First-principles data

Compound, Case, Method, Remark, Result
"bare, unpassivated (110) RuAl", "surface Al atom (bonded to 6 Ru and 3 Al, and to 2 C and W of the adsorbate; 0.1 Å below the adsorbate-free surface's top heavy atom) beside intact adsorbed W(CO)6, at a coverage of 1.00/nm²", PBEsol ΔSCF on r2SCAN+rVV10 geometries, "its lab check passed, but had no case like this; at best metastable, as a reacted form is lower", binding energy offset of the aluminum 2p3/2 photoemission peak from the substrate's own peak 0.78 eV
amorphous Al2O3 with 7.2 OH per nm², "Al atom (bonded to 3 C, and to O of the surface) of intact adsorbed AlEt3, coverage 0.90 per nm²", PBEsol ΔSCF on r2SCAN+rVV10 geometries, "not checked against measurements; one small patch, and a learned potential made the glass; the surface is metastable, as it has a lower form", ΔE_B(Al 2p3/2) vs. gas-phase Al(C2H5)3 (Al bonded to 3 C) -2.11 eV